When AlAsB₃NP₂ (space group Pm, no. 6) is calculated with r2SCAN, the density is 3.572 g/cm³, the mean distance to the nearest neighbour is 1.840 Å, the lattice constant a is 5.666 Å, the lattice constant b is 3.239 Å, the lattice constant c is 5.679 Å and the β of the conventional cell is 110.3 °. We ran LDA on Ga₂Ni₂Sr (space group Fddd, no. 70) and found that its density of states within about 0.2 eV of the Fermi level is 0.590 states/eV per atom. When Al₅P₂Sb₃ (100) (space group Imm2, no. 44) (4.2 Å film) is calculated with r2SCAN, the electron affinity is 3.67 eV. We ran r2SCAN+D3(BJ) on a neutral Zn vacancy defect (site 6 of 7) in MgS₇TeZn₇ (space group P1, no. 1) (32-atom cell, from the pure elements) (remark: doubtful: it includes the strain energy of another functional's geometry) and found that its defect formation energy is 4.14 eV. When CoGeSn (110) (space group F4̄3m, no. 216) (6.2 Å film) is calculated with optB88-vdW (remark: doubtful: it includes the strain energy of another functional's geometry), the surface energy is 0.95 J/m2. We ran PET-OMat-S+D3(BJ) (machine-learned potential) on Ba6Au3As2P (space group Immm) and found that its volume is 30.8 Å³/atom. When a Si atom occupying a N lattice site (next to 3 Ga and 1 In) in AsGa₃InN₃ (space group Cm, no. 8) (1 in 12) is calculated with PBEsol, the substitution energy is 1.24 eV. When Ba₂Ca₃Sr₂ (100) (space group P1̄, no. 2) (7.7 Å film) is calculated with r2SCAN+SOC, the work function is 2.49 eV. We ran r2SCAN on Hg3Zn5FeSe9 (space group Cm) (close pair) (remark: doubtful: the cells may differ in a second way, such as a distortion that only some of them made, so their differences needn't come from the stated change) and found that its interaction energy of the pair (negative for attraction) is -0.197 eV. We ran HLE16 on Cd₄HgS₃Se₂ (010) (space group R3m, no. 160) (4.2 Å film) and found that its electron affinity is 4.60 eV. When a neutral Si vacancy defect (14-fold site) in NbSi₆Ti₂ (space group C222, no. 21) (36-atom cell) is calculated with r2SCAN, the mean outward shift of the defect site's first shell of neighbours is 0.001 Å and the largest shift of a host atom is 0.141 Å. We ran r2SCAN on a Si atom occupying an In lattice site in C₂InSnY₄ (space group P6̄m2, no. 187) (1 in 4) and found that its lattice constant a is 3.635 Å, its lattice constant c is 15.81 Å and its change in volume per atom is -0.641 %. We ran r2SCAN+SOC on GaIn₅S₈ (space group I4̄, no. 82) and found that its density of states within about 0.4 eV of the Fermi level is 0.243 states/eV per atom. We ran optPBE-vdW on AsCuFr (010) (space group C2/m, no. 12) (8.3 Å film) (remark: doubtful: it includes the strain energy of another functional's geometry) and found that its surface energy is 0.62 J/m2. We ran HSE06 on Co₂Fe₃Ge₃Ni (space group Amm2, no. 38) and found that its density of states within about 0.4 eV of the Fermi level is 0.260 states/eV per atom, its spin polarisation near the Fermi level is -14.25 % and its largest spin moment on one atom is 3.081 μB. We ran HSE06 on Co₂PdPt (110) (space group P4/mmm, no. 123) (9.3 Å film) (remark: doubtful: the cells may be in different spin or electronic states, so their differences needn't come from the stated change) and found that its work function is 4.68 eV. When a neutral Sn vacancy (site 1 of 3) in SrNb6Sn6 (space group P6/mmm) (26-atom cell, from the pure elements) is calculated with LDA (remark: doubtful: it includes the strain energy of another functional's geometry), the defect formation energy is 4.25 eV. We ran HSE03 on CoCrP₂ (001) (space group P2₁/m, no. 11) (5.8 Å film) (remark: doubtful: it includes the strain energy of another functional's geometry) and found that its surface energy is 0.90 J/m2. We ran HISS on a S atom occupying a Se lattice site in Cu₂HgSe₂SnTe₂ (space group C2, no. 5) (1 in 8) and found that its density of states within about 0.4 eV of the Fermi level is 0.012 states/eV per atom. When undoped CSi (2H, P63mc) is measured, the band gap is 3.33 eV. When an Au atom occupying a Si lattice site in wurtzite CSi (2.78% Au) is calculated with HSE06 (remark: doubtful: the moment doesn't fit the electron count, so bands are partly filled on this k-mesh), the calculated widest gap near the Fermi level is 1.637 eV, the calculated gap between filled and empty levels is 0.000 eV, the net spin moment of the cell is 1.5 μB and the largest spin moment on one atom is 0.314 μB. We ran HISS on the (10-10) surface of GdPdTl (space group P-62m) (20.0 Å film) and found that its work function is 3.41 eV. We ran PBEsol on an Y atom occupying a Ta lattice site (site 1 of 2) in O₁₁SrTa₄ (space group P6₃22, no. 182) (1 in 8) and found that its substitution energy is 4.03 eV. We ran B3PW91 on a neutral O vacancy defect (site 1 of 4) in Ge₃HfO₈ (space group P2/m, no. 10) (48-atom cell) and found that its calculated widest gap near the Fermi level is 2.643 eV and its calculated gap between filled and empty levels is 2.643 eV. We ran LDA on AlCoNbNi (space group F4̄3m, no. 216) (remark: doubtful: it includes the strain energy of another functional's geometry) and found that its energy of formation is -0.41 eV/atom.